First-principles data

formula; symmetry; system; functional; remark; result
amorphous Ga-Zn oxide (Ga:Zn = 1:2); -; "O atom (bonded to 4 Zn; 3.48 Å from the defect) at an O vacancy (charge +2; the missing O was bonded to 1 Ga and 3 Zn; nearest metals Ga at 2.1 Å, Zn at 2.3 Å, Zn at 2.4 Å, Zn at 2.5 Å and Zn at 3.2 Å)"; DFT (r2SCAN); "such values missed their lab check; a learned potential made the glass"; "¹⁷O NMR quadrupolar coupling parameter C_Q 4.15 MHz; asymmetry parameter of the nuclear quadrupole interaction 0.26"
one W atom adsorbed on two epitaxial W monolayers constrained to the in-plane lattice of their Ta(110) substrate; -; -; RPBE; "the same calculation in r2SCAN+rVV10 missed its lab check on metal adatoms; the added element's arrangement is assumed"; energy change on adsorbing an isolated atom on the surface (negative if bound) -6.324 eV
amorphous HfO2 surface with F at an areal density of 6.7 atoms/nm²; -; Si atom (bonded to H and 3 C) of intact adsorbed SiHMe3, adsorbed at a surface density of 0.84 × 10¹⁴ per cm²; r2SCAN ΔSCF on r2SCAN+rVV10 geometries; "its lab check passed, but had no case like this; one small patch, and a learned potential made the glass; the surface is metastable, as it has a lower form"; Si 2p3/2 BE (vs. E_vac of the adsorbate-free surface, one-point calibration to experiment) 106.36 eV
InMe3 adsorbed on GaAs(100)-(2×2), ending in As dimers with one H each; -; coverage 0.78 per nm², reacted: split into InC2H6 (on As) and CH3 (on As), 1 In-C bond opened; RPBE-D3//r2SCAN+rVV10; "not checked against measurements; other products may be lower"; reactive adsorption energy from the gas (negative if exothermic) -1.55 eV
HfO2/SiO2 on s-Si0.75Ge0.25(001) (pseudomorphic to Si); -; "Ge atom (bonded to 3 Si at 2.38 to 2.44 Å; 2.1 Å from the defect's centre; 3.1 Å into the Si0.75Ge0.25 from the Si0.75Ge0.25/SiO2 interface at the channel's upper face) at a Si vacancy (charge -2; 1.7 Å into the Si0.75Ge0.25 from the Si0.75Ge0.25/SiO2 interface at the channel's upper face) in a stack"; HSE06 ΔSCF; "atoms' shifts narrowly missed their lab check; one small model of the interface; the alloy is an ordered stand-in; atoms move off their sites"; E_B(Ge 2p, with defect) − E_B(Ge 2p, same atom without defect) -1.49 eV
MgBr2 (top)/SnSe2 (bottom) bilayer with antiparallel alignment and AbC BaC stacking; -; site order bottom to top, uppercase = anion, coherently strained layers; rev-vdW-DF2; "not checked against measurements; sensitive to the choice of valence shells"; "energy difference relative to the AbC AcB stacking configuration 1.31 meV per unit cell; interlayer distance between facing atomic planes 3.220 angstrom"
[Hf(C4H5NO4)(OH)2(H2O)3] dissolved in water; -; "dodecahedral, singlet, ligand bound by 1 amine N and 2 carboxyl O; ligand, in any protonation state: iminodiacetate"; B3LYP-D4/C-PCM with no outer waters; -; harmonic frequency of the highest-energy normal mode 3835 cm^-1
ordered Hf0.5Zr0.5O2; Pc, monoclinic; Mg_Hf defect, polar orthorhombic phase, Hf and Zr in alternate (001) planes, charge -1, C1 symmetry, atom: the defect's Mg, with 7 O as neighbours; HSE06 at r2SCAN's lattice; -; largest wavenumber from the one-atom partial Hessian (rest of the lattice frozen) 335 cm^-1
4H-carborundum; -; nearest-neighbor Ti_Si–Si_C pair, 4H polytype, charge -1, spin 1/2, on the quasi-cubic site of C and the quasi-cubic site of Si, about Cs symmetry, nucleus: Si with 4 C at 1.83 to 1.90 Å, 3.23 Å from the atom with the most spin, mean of 2 alike; hybrid DFT (HSE06); -; "site spin magnetisation (Voronoi-cell integration) 0.007 electrons; s-projected spin magnetization within the atom's PAW sphere 0.003 electrons; PAW-sphere p spin population of the atom 0.003 electrons; d-projected spin magnetization within the atom's PAW sphere 0.001 electrons"
amorphous oxide of In and Zn in the atomic ratio 5:1; -; O atom (neighbours In at 2.05 Å (which has 5 O), In at 2.08 Å (5 O), In at 2.09 Å (5 O)), undefected host, quenched structure no. 4, broadening width 1 eV, energies corrected to reproduce the experimental peak in ZnO; r2SCAN with a full core hole; "not checked against measurements; a learned potential made the glass"; "oxygen K-edge photoabsorption cross section at peak 1 of 2 0.91 Mb; O K-edge XAS intensity at the top of peak 2 of 2 (as a cross section) 0.91 Mb"
cubic scandium sesquioxide; -; Be_Sc defect, Wyckoff 24d, CN = 6 (O), d_avg = 2.12 Å, optimal growth conditions for incorporation, μ_Be = μ_Be(element) + (-4.85 eV), μ_Sc = μ_Sc(element) + (-8.01 eV); r2SCAN with HSE06 band edges; not checked against measurements; "formation energy at the VBM for charge state +3 0.71 eV; formation energy at the VBM for charge state +2 1.35 eV; formation energy at the VBM for charge state +1 2.18 eV; formation energy at the VBM for charge state -1 4.59 eV; formation energy with the Fermi level at midgap 1.74 eV"
pristine W(110); -; "C atom (in CH3; bonded to 3 H, and to 3 W of the surface) of reacted Pt(MeCp)Me3 (split into C8H13Pt (on W) and CH3 (on W)), adsorbed at a surface density of 0.88 × 10¹⁴ per cm²"; r2SCAN ΔSCF on r2SCAN+rVV10 geometries; "not checked against measurements; other products may be lower"; C 1s BE shift (adsorbate-free surface WF added, ref. C bonded to 3 H and Pt in MeCpPtMe3 gas) -0.22 eV
amorphous oxide of In and Ga in the atomic ratio 3:1; -; "In atom (bonded to 5 O; 4.00 Å from the defect) at an O vacancy holding two H (charge +2; as one H on metal and a hydroxyl; the missing O was bonded to 3 In and 1 Ga; nearest metals In at 2.1 Å, Ga at 2.2 Å, In at 2.2 Å, In at 2.5 Å and In at 3.4 Å)"; LAK on r2SCAN geometries; "such values missed their lab check, which had only other elements; a learned potential made the glass"; C_Q(¹¹⁵In) 290 MHz
molybdenum; Im-3m, cubic; interstitial H paired with Cu substituting for Mo, supercell of 108 sites, pair distance 2.79 Å, 2 shared host neighbours, H with 4 neighbouring Mo; PBEsol on rescaled r2SCAN geometries; not checked against measurements; binding energy (positive for attraction) 0.141 eV
a regular Ge-Ge bond with added N near the interface of GeO2 on Ge(001); -; 1.1 Å into the Ge from interface 1; DFT (r2SCAN); "one site in one model; a metastable level in HSE06; a nearby site is lower; a lower state of another sort isn't counted; the same calculation in HSE06 missed its lab check"; 0/-1 trap level above the germanium valence band edge 0.17 eV
diamond cubic elemental silicon; Fd-3m, cubic; nearest-neighbor N_i–S_Si pair, charge 0, Cs symmetry, atom: the defect's S, with 3 Si as neighbours; DFT (r2SCAN); "a nearby empty level may soften the modes too much; may depend on the cell's size and k-points"; "single-atom spring constant k_max along the stiffest direction with all other atoms clamped 8.26 eV/Å²; second-largest eigenvalue of the single-atom Hessian (all other atoms frozen) 7.06 eV/Å²; minimum principal value of the onsite force-constant tensor Φ_ii (all other atoms clamped) 4.27 eV/Å²"
bare rutile SnO2(110); -; ordered monolayer of the phosphonic acid C12H11O3P (R-PO(OH)2 → RPO3H* + H*, R = biphenyl-4-yl, H* on a surface anion), 2.33 molecules per nm², 1 per cell; rev-vdW-DF2; "not checked against measurements; sensitive to the slab's thickness; protons moved, so the layer isn't quite the equation's product"; "reaction energy per molecule relative to the uncoated surface and gas-phase molecules (negative = favorable) -4.18 eV; reaction energy per unit area relative to the uncoated surface and gas-phase molecules (negative = favorable) -9.7 eV/nm²"
wurtzite-type GaN with beryllium substituted on 4.17% and zirconium on 4.17% of the cation sites; -; cell and ions relaxed to zero stress, single Ga44Be2Zr2N48 SQS cell; DFT (PBEsol); not checked against measurements; "a lattice parameter 3.186 angstrom; unit-cell parameter c 5.174 angstrom"
Al2O3 on the As-terminated In0.5Ga0.5As(001) surface; -; "As atom (bonded to 2 Ga at 2.52 Å and 2 In at 2.58 to 2.66 Å; 3.0 Å from the defect's centre; 6.8 Å into the In0.5Ga0.5As from the interface) at interstitial H (charge +1; 9.0 Å into the In0.5Ga0.5As from the interface) in a stack"; PBEsol ΔSCF on HSE06 geometries; "atoms' shifts narrowly missed their lab check; one small model of the interface; the alloy is an ordered stand-in"; "E_B(As 3d, with defect) − E_B(As 3d, same atom without defect) 0.29 eV; ΔE_B^initial(As 3d) vs. the same atom without the defect 0.33 eV; final-state (screening) contribution to the As 3d binding energy shift relative to the same atom in the defect-free structure -0.04 eV"
pristine Co(0001); -; "surface Co atom (bonded to 9 Co, and to Al of the adsorbate; 0.2 Å below the adsorbate-free surface's top heavy atom) beside intact adsorbed AlCl3, adsorbed at a surface density of 1.19 × 10¹⁴ per cm²"; r2SCAN on r2SCAN+rVV10 geometries; at best metastable, as a reacted form is lower; "Bader effective charge of cobalt in the ground state -0.68 e; Co Bader charge (core-hole state, incl. hole charge) -0.70 e; Co local magnetic moment (spin part, ground state) 1.51 μ_B; local spin magnetic moment on Co in the core-hole state 0.34 μ_B"
SiO2 on Si0.75Ge0.25(110) coherently strained to Si; -; Si dangling bond (backed by three Si, a centre of the Pb family) near the interface, 0.9 Å into the Si0.75Ge0.25 from interface 1, total charge 0, reaction: Si-H → bare Si + H on a nearby anion; RPBE; "one path at one site in one model; the end is hardly a minimum; the same calculation in HSE06 missed its lab check"; "reverse barrier 0.00 eV; energy of reaction (final minus initial state) 1.86 eV"
tetragonal (P42/nmc) Hf0.5Zr0.5O2 co-doped with 6.25 at.% Y and 6.25 at.% Ta (cation basis); -; -2% biaxial strain relative to the polar phase's (001) plane, lowest-energy orientation for this phase, one Hf14Zr14Y2Ta2O64 SQS cell; r2SCAN+rVV10; -; average bond length of Zr 2.147 angstrom
an O vacancy with added H near the interface of amorphous ZrO2 on amorphous SiO2; -; 1.2 Å into the amorphous ZrO2 from interface 1; hybrid DFT (HSE06); "one site in one model; the passivant doesn't stay bonded at the defect"; "total spin magnetic moment (q = +2) 1 μ_B; shortest bond length of the H atom, to O, charge state +2 0.967 angstrom; partial charge of the hydrogen atom from intrinsic atomic orbitals, charge state +2 0.39 e; maximum Hirshfeld spin moment on a single atom (Zr), charge state +2 0.33 μ_B"
cubic yttrium sesquioxide; -; Si_Y defect, Y sublattice position coordinated by 6 O atoms, mean separation 2.28 Å, total spin magnetization 0 μB (charge state +1), 1 μB (charge state 0); DD-r2SCAN; "one charge is never the lowest (negative U); such values missed their lab check"; "classical (Franck-Condon) emission energy for radiative electron capture at charge +1 0.08 eV; E_opt (vertical), electron photoionization to the conduction band from charge 0 2.38 eV"
alpha-aluminum(III) oxide; -; nearest-neighbor Cu_i–N_O pair, charge +3, spin 3/2, about C1 symmetry, nucleus: O with 4 Al at 1.90 to 2.09 Å and 1 Cu at 1.98 Å, 3.9 Å from the atom with the most spin; r2SCAN on HSE06 geometries; in a test radical the isotropic part was over 25% off the all-electron value; "a_iso(¹⁷O) -9.32 MHz; uniaxial hyperfine constant b of the oxygen-17 nucleus (A∥ = a + 2b) -5.44 MHz"
gallium and phosphorus co-doped HfO2, monoclinic P21/c polymorph, 9.38% and 9.38% of cation sites respectively; -; cell and ions relaxed to zero stress, single Hf26Ga3P3O64 SQS cell; HSE06 on r2SCAN+rVV10 geometries; not checked against measurements; theoretical E_g (counting any defect levels) 5.51 eV
pristine Pd(111); -; O atom (bonded to Mo) of intact adsorbed MoO2Cl2, adsorbed at a surface density of 0.95 × 10¹⁴ per cm²; r2SCAN+rVV10; at best metastable, as a reacted form is lower; "internuclear distance of the oxygen-molybdenum bond 1.69 angstrom; Δz above the uppermost heavy atom of the adsorbate-free surface 3.9 angstrom"
interstitial N2 molecule in a-InGaO with In:Ga = 2:1; -; -; DD-PBE0; "a learned potential made the glass; not checked against measurements; a lower hop is often missed; one hop doesn't show how mobile it is"; standard deviation across sites next to voids of the minimum single-jump diffusion barrier of N2 (q = 0) 0.63 eV
In at the coincidence interface of Mo(110) with Ta-terminated WC-type TaN(0001); -; one solute atom per 1.05 nm², matched at 15:14 surface cells, rotated by 0.4°, TaN strained by 1.4% and -0.7%; DFT (r2SCAN); "not checked against measurements; an idealized interface, with no sites tried inside the TaN"; lowest segregation energy, referenced to a substitutional site in bulk Mo (negative values favour segregation) -0.40 eV
amorphous InGa3Zn2O8 capped with amorphous HfO2; -; "Ga atom (bonded to 4 O at 1.84 to 1.90 Å; 2.0 Å from the defect's centre; 1.8 Å into the amorphous InGa3Zn2O8 from the interface) at C on O's site with added H (charge +7; 2.9 Å into the amorphous InGa3Zn2O8 from the interface) in a stack"; HSE06 ΔSCF; "atoms' shifts narrowly missed their lab check; one small model of the interface; includes a wider rearrangement of the stack; an unsure alignment; atoms move off their sites"; E_B(Ga 2p, with defect) − E_B(Ga 2p, same atom without defect) 1.64 eV
bare Cu(111) surface; -; band of the antisymmetric Ru-C stretch of CH bonded to two C and Ru (2 modes per cell) at the reacting site after the step RuCp2 → Ru(C5H5)* + C5H5*, supercell cross-section 0.9 nm²; DFT (PBEsol); the product may have lower forms; mean length of the bonds involved in the stretch 2.146 angstrom
gas-phase reaction Co(Me-amd)3 + H2O → Co(OH)(Me-amd)2 + HMe-amd; -; Me-amd: N,N'-dimethylacetamidinato; ωB97M-V//PBE0-D3(BJ); not checked against measurements; "Gibbs free energy change of the reaction at 500 K and 1 bar 38 kJ/mol; Gibbs free energy change of the reaction at 700 K and 1 bar 20 kJ/mol"